{"compound": "second intermediate in the aqueous cleavage of the Si-O bond of Si(OH)3-OSiH3 (a cluster model of SiO2) by water (helped by HF)", "system": "3 further explicit waters, etchant at 1 mol/L, associative path; at this point: adduct", "method": "B3LYP-D4/C-PCM", "d(Si–O) for the bond to the leaving group [angstrom]": 1.754}
{"compound": "F-covered monoclinic ZrO2(-111), 18.0 F atoms/nm²", "system": "reaction Zr(hfac)3* + F* → Zr vacancy + ZrF(hfac)3(g) at a top Zr atom (originally bonded to already come out onto the surface, 6.4 Å from its site, and has 6 F), rebuilt surface geometry, in-plane cell area 1.33 nm²", "method": "rev-vdW-DF2//r2SCAN+rVV10", "remark": "not checked against measurements; crowded by its periodic images; the surface has many rebuilt forms, and lower ones may exist; the surface is metastable, as it has a lower form", "desorption energy (E_des) of the etch product [eV]": 2.36}
{"compound": "Σ51 (551)[1-10] symmetric tilt grain boundary in rock-salt ZrN", "method": "r2SCAN meta-GGA", "shortest N-N contact [angstrom]": 2.97, "smallest distance between an nitrogen atom and any zirconium atom [angstrom]": 2.14, "shortest Zr-Zr contact [angstrom]": 2.91}
{"compound": "amorphous In-Ga-Zn-O (In:Ga:Zn = 1:1:2)", "system": "O vacancy (charge +1; the missing O was bonded to 2 In and 2 Zn; nearest metals Zn at 1.9 Å, In at 2.0 Å, In at 2.5 Å, Zn at 3.0 Å and Ga at 3.4 Å)", "method": "HSE06 hybrid DFT", "remark": "not checked against measurements; a learned potential made the glass", "energy with respect to the mean of the two adjacent charge states (positive means this state is never stable) [eV]": 0.46}
{"compound": "amorphous HfO2 with 6.7 OH groups/nm²", "system": "Si atom (bonded to N and 3 C) of intact adsorbed SiMe3(NMe2), adsorbate coverage of 0.84 per nm²", "method": "r2SCAN+rVV10", "remark": "one small patch, and a learned potential made the glass", "d_Si-N [angstrom]": 1.81, "min. Si-C bond distance [angstrom]": 1.86, "longest Si-C bond distance [angstrom]": 1.88, "height above the topmost non-hydrogen atom of the adsorbate-free surface [angstrom]": 0.4}
{"compound": "surface reaction CH2CHCCH2_ads → CH2CCHCH_ads + H_ads on single-crystal Ir(111)", "method": "harmonic transition-state theory on rev-vdW-DF2", "remark": "this method missed its lab check on barriers", "log10 of the forward rate constant in s⁻¹ at 200 °C": 7.4, "log10 of the forward rate constant in s⁻¹ at 300 °C": 8.4, "log10 of the forward rate constant in s⁻¹ at 400 °C": 9.1, "base-10 logarithm of the per-site reverse rate constant in s⁻¹ at 300 °C and unit coverages": 7.5}
{"compound": "amorphous In-Al-Zn-O (In:Al:Zn = 1:1:1)", "method": "DD-PBE0", "remark": "a learned potential made the glass; not checked against measurements", "high-frequency dielectric constant": 3.29}
{"compound": "clean Mo(110)", "system": "reaction PhSH → SPh* + H* (by S-H scission; PhSH = benzenethiol), 1.12 nm² supercell", "method": "rev-vdW-DF2//r2SCAN+rVV10", "remark": "not checked against measurements", "E(adsorbed products) − E(separated reactants) [eV]": -5.12}
{"compound": "clean Ru(0001)", "system": "reaction HfCl4 → HfCl3* + Cl* at a full inhibitor layer of thiophene (bound by thiophene → C4H4S*; 2.5 per nm²), less one molecule per cell,, 1.57 nm² supercell, gas pressure 10 Pa", "method": "transition-state theory on r2SCAN+rVV10", "remark": "not checked against measurements; an unconfirmed saddle; with estimated vibrations", "base-10 logarithm of the per-site net rate in s⁻¹ at 150 °C, assuming no competing reactions": 4.2, "base-10 logarithm of the per-site net rate in s⁻¹ at 250 °C, assuming no competing reactions": 4.1, "base-10 logarithm of the per-site net rate in s⁻¹ at 350 °C, assuming no competing reactions": 4.1}
{"compound": "SiCl4 adsorbed on hydroxylated β-Ga2O3(010), with 5.8 terminal OH and 5.8 bridging OH per nm²", "system": "coverage 0.73 per nm², intact", "method": "r2SCAN+rVV10", "remark": "not checked against measurements; at best metastable, as a reacted form is lower in r2SCAN+rVV10; a bond of the surface opens", "ΔE_ads (negative means binding) [eV]": -1.20}
{"compound": "diamond cubic Si", "space_group": "Fd-3m", "system": "Ge on Si's site next to interstitial Si, charge +1, spin 1/2, about Cs symmetry, nucleus: Si with 4 Si at 2.35 to 2.37 Å, 4.48 Å from the atom with the most spin, mean of 2 alike", "method": "HSE06 hybrid DFT", "remark": "this charge is never the stable one", "spin density integrated over the atom's Voronoi cell [electrons]": 0.026, "l = 0 projected spin population in the atom's PAW sphere [electrons]": 0.007, "PAW-sphere p spin population of the atom [electrons]": 0.008}
{"compound": "the reactant complex of the gas-phase reaction Si(CH3)3(N(CH3)2) + Si(OH)(NH2)3 → Si(CH3)3(OSi(NH2)3) + HN(CH3)2", "system": "singlet; second reactant: a molecular model of a silanol on nitride; surface modeled: silicon nitride", "method": "ωB97X-D3(BJ)", "silicon–nitrogen distance for the bond that the reaction cleaves [angstrom]": 1.76, "Si-N Mayer bond order (bond broken by the reaction)": 0.94, "hydrogen–oxygen distance for the bond that the reaction cleaves [angstrom]": 0.99, "H-O Mayer bond order (bond broken by the reaction)": 0.89, "Si–O distance (bond formed in the reaction) [angstrom]": 3.71, "Mayer bond order (MBO) of the Si–O bond created during the reaction": 0.00}
{"compound": "amorphous SiBCN with 8% H (modelled as Si28B24N54C8H10)", "system": "reaction B-C + NH3 → B-NH2 + H-C of one molecule with one B-C bond, at one 1.55 Å bond picked as typical, with the attacked B bonded to 2 N and 1 C, and the leaving C to 2 B and 2 Si at angles of 99°, 111° and 118° to the bond, with the molecule beside it, before it reacts", "method": "r2SCAN+rVV10", "remark": "the glass is a bond-switching model; other bonds change too", "Bader charge on the attacked B atom [e]": 2.18, "Bader charge on the leaving C atom [e]": -2.74, "atoms-in-molecules (AIM) net charge of the molecule's nitrogen [e]": -1.42, "Bader effective charge of the H atom that undergoes transfer [e]": 0.48}
{"compound": "a shorted capacitor of tetragonal (P4mm) PbTiO3 (001) between Ir-ended IrAl(001) electrodes", "system": "17 cation planes thick, ending in TiO2, CsCl-type IrAl strained to fit the film, abrupt single-domain model, planes counted from the interface that the polarization points away from", "method": "r2SCAN+rVV10", "remark": "not checked against measurements; the electrode is strained by up to 8.3%", "out-of-plane polar cation–anion displacement in cation layer 7 [angstrom]": 0.29, "out-of-plane polar cation–anion displacement in cation layer 8 [angstrom]": 0.38, "out-of-plane polar cation–anion displacement in cation layer 9 [angstrom]": 0.29, "out-of-plane polar cation–anion displacement in cation layer 10 [angstrom]": 0.38, "out-of-plane polar cation–anion displacement in cation layer 11 [angstrom]": 0.29, "out-of-plane polar cation–anion displacement in cation layer 12 [angstrom]": 0.38}
{"compound": "CuCl2 (001) surface", "system": "reaction Cu* + 2 Cl* + HI(g) → Cu vacancy + CuClI(g) + HCl(g) at a top Cu atom (originally bonded to 4 Cl), 1.67 nm² surface cell", "method": "RPBE//r2SCAN+rVV10", "remark": "r2SCAN+rVV10 missed its lab check on which materials etch; a lower magnetic state may exist; its electronic state is in doubt", "overall reaction energy, normalized per atom removed [eV]": 0.81}
{"compound": "atomic O on Si-terminated PtSi(011) (axes b < a < c)", "method": "r2SCAN+rVV10//rev-vdW-DF2", "remark": "the same calculation in rev-vdW-DF2 missed its lab check; the surface itself rearranges", "formation energy relative to H2O(g) and H2(g) [eV]": -0.51}